First-principles data

When ZrNb5N6 (space group P-6m2) is calculated with BLYP, the density of states within about 0.4 eV of the Fermi energy is 0.263 states/eV per atom.
When La₂CuAuZn₄Sn₂ (space group No. 38) is calculated with AM05, the density of states within about 0.4 eV of the Fermi energy is 0.419 states/eV per atom.
We ran optB88-vdW on Pt₂Ni₂GeSi (space group No. 99) and found that its density of states within about 0.4 eV of the Fermi energy is 0.206 states/eV per atom.
We ran DFT (r2SCAN) on Ni₃PdZn₈ (space group No. 221) (remark: doubtful) and found that its density of states within about 0.4 eV of the Fermi energy is 0.378 states/eV per atom.
When Pt₄ZnGa₃Ge₄ (space group No. 215) is calculated with optB86b-vdW, the density of states within about 0.4 eV of the Fermi energy is 0.324 states/eV per atom.
When Ta₂PdSi₂ (space group No. 71) is calculated with rSCAN, the density of states within about 0.4 eV of the Fermi energy is 0.286 states/eV per atom.
We ran hybrid DFT (HSE06) on BaSrCu2Cr2As4 (space group C222) and found that its density of states within about 0.4 eV of the Fermi energy is 0.280 states/eV per atom, its spin polarisation in the vicinity of the Fermi level is 86.62 %, its highest spin moment of any atom is 3.471 μB and its ΔH_mix relative to BaCuCrAs₂ (I4̄m2) and SrCuCrAs₂ (I4̄m2) is 4.725 meV atom⁻¹.
We ran optB86b-vdW on LaHgHfBi₃ (space group No. 11) and found that its density of states within about 0.4 eV of the Fermi energy is 0.403 states/eV per atom.
When WIn₂BiO₈ (space group No. 65) is calculated with TPSS, the density of states within about 0.4 eV of the Fermi energy is 0.108 states/eV per atom.
We ran hybrid DFT (HSE06) on HfNb3Si2C6 (space group P3m1) and found that its density of states within about 0.4 eV of the Fermi energy is 0.285 states/eV per atom, its isotropic shear modulus μ (Hill approximation) is 79.15 GPa, its E_VRH is 209.6 GPa, its elastic tensor component C11 is 340.8 GPa, its elastic tensor component C12 is 125.6 GPa and its elastic tensor component C13 is 127.7 GPa.
When Ti₃FeIrGa₃ (space group No. 174) is calculated with vdW-DF2, the density of states within about 0.4 eV of the Fermi energy is 0.573 states/eV per atom.
We ran DFT (LDA) on VRuPt2 (space group P4/mmm) and found that its density of states within about 0.4 eV of the Fermi energy is 1.038 states/eV per atom, its spin polarisation in the vicinity of the Fermi level is 15.58 % and its highest spin moment of any atom is 0.340 μB.
When Rh₃Pd₃Zn₃In₂Ga (space group No. 35) is calculated with DFT-PBEsol, the density of states within about 0.4 eV of the Fermi energy is 0.352 states/eV per atom and the highest phonon frequency at q = 0 for the cell used in the calculation is 228.7 cm^-1.
We ran TASK on Tl₂PBi (space group No. 122) and found that its density of states within about 0.4 eV of the Fermi energy is 0.109 states/eV per atom.
We ran DFT (r2SCAN) on Ti₂MoZr₆N₃ (space group No. 12) and found that its density of states within about 0.4 eV of the Fermi energy is 0.707 states/eV per atom, its highest phonon frequency at q = 0 for the cell used in the calculation is 687.4 cm^-1 and its ΔH_mix relative to MoZr₂N (Immm) and TiZr₂N (Immm) is -12.29 meV atom⁻¹.
We ran BLYP on Rh₂PdAuNi₄Ge₄ (space group No. 107) (ε_biax = +0.8% in the (001) plane) and found that its density of states within about 0.4 eV of the Fermi energy is 0.335 states/eV per atom.
We ran vdW-DF2 on Ba₂PtCuSb₂ (space group No. 38) and found that its density of states within about 0.4 eV of the Fermi energy is 0.519 states/eV per atom.
We ran AM05 on FePtNi₂ (space group No. 22) and found that its density of states within about 0.4 eV of the Fermi energy is 1.088 states/eV per atom, its spin polarisation in the vicinity of the Fermi level is -39.15 % and its highest spin moment of any atom is 2.895 μB.
We ran DFT-PBEsol on Ta₃Co₂Rh₃ (space group No. 65) and found that its density of states within about 0.4 eV of the Fermi energy is 0.851 states/eV per atom, its isotropic shear modulus μ (Hill approximation) is 91.94 GPa, its E_VRH is 246.2 GPa, its highest phonon frequency at q = 0 for the cell used in the calculation is 218.7 cm^-1, its ΔH_mix relative to Ta₃Rh₅ (Cmmm) and Ta₃Co₅ (Cmmm) is 45.28 meV atom⁻¹ and its ν (Hill average) is 0.339.
We ran r2SCAN+SOC on LaZrBi (space group No. 129) and found that its density of states within about 0.4 eV of the Fermi energy is 0.892 states/eV per atom.
When LaLuSbBi (space group No. 8) is calculated with DFT (r2SCAN), the density of states within about 0.4 eV of the Fermi energy is 0.127 states/eV per atom and the highest phonon frequency at q = 0 for the cell used in the calculation is 137.1 cm^-1.
We ran hybrid DFT (HSE06) on Sr2PdPtAs2 (space group Pc) and found that its density of states within about 0.4 eV of the Fermi energy is 0.332 states/eV per atom.
When WNbZrSnS8 (space group P-1) is calculated with DFT (r2SCAN), the density of states within about 0.4 eV of the Fermi energy is 0.337 states/eV per atom.
We ran hybrid DFT (HSE06) on CrB-type YGe and found that its density of states within about 0.4 eV of the Fermi energy is 0.399 states/eV per atom.
We ran r2SCAN+SOC on Nb3Ru6InGa2 (space group Immm) and found that its density of states within about 0.4 eV of the Fermi energy is 0.137 states/eV per atom and its ΔH_mix relative to NbRu₂Ga (Fm3̄m) and NbRu₂In (Fm3̄m) is 9.149 meV atom⁻¹.
When Ca2Ru2GaSi (space group P4mm) is calculated with DFT-PBEsol, the density of states within about 0.4 eV of the Fermi energy is 0.617 states/eV per atom and the highest phonon frequency at q = 0 for the cell used in the calculation is 377.0 cm^-1.
We ran DFT-PBEsol on WMoRuNi (space group No. 2) and found that its density of states within about 0.4 eV of the Fermi energy is 0.647 states/eV per atom.
We ran DFT-PBEsol on In₅AlN₃P₃ (space group No. 156) (under +3.6% shear between [0001] and [11̄00]) and found that its density of states within about 0.4 eV of the Fermi energy is 0.068 states/eV per atom, its energy relative to the unstrained structure is 2.295 meV atom⁻¹ and its tangential stress is 1.063 GPa.
When Si₅C₃Ge₂ (space group No. 44) is calculated with AM05, the density of states within about 0.4 eV of the Fermi energy is 0.167 states/eV per atom.
We ran DFT (LDA) on BaMgGa₃ (space group No. 22) and found that its density of states within about 0.4 eV of the Fermi energy is 0.349 states/eV per atom.
When Al₃PNSb (space group No. 156) is calculated with DFT (LDA), the density of states within about 0.4 eV of the Fermi energy is 0.202 states/eV per atom.
When Zr3O2S (space group P63/mmc) is calculated with OFR2, the density of states within about 0.4 eV of the Fermi energy is 0.504 states/eV per atom.